First-principles data

Task: estimate the r2SCAN result for a neutral Pt vacancy in MnNi₅Pt₄ (P4/m) (calculated in a cell of 30 atoms).
Answer: density of states within about 0.4 eV of the Fermi level 0.895 states/eV per atom, spin polarisation near the Fermi level -48.06 %, net spin moment of the cell 27.01 μB and largest spin moment on one atom 3.824 μB

Q: What does r2SCAN give for Sn substituting for Ta in TaCr2 (Fd-3m) (1 in 8)?
A: The substitution energy is 0.74 eV.

Task: estimate the HSE06 result for a neutral Y interstitial in Y6RuI10 (P-1) (34-atom cell, from the pure elements) (remark: doubtful: it includes the strain energy of another functional's geometry).
Answer: formation energy 0.83 eV

Q: What does PBEsol give for an Y-for-Sn substitution in ilmenite zinc metastannate (1-in-8 replacement)?
A: The net spin moment of the cell is 1 μB and the largest spin moment on one atom is 0.087 μB.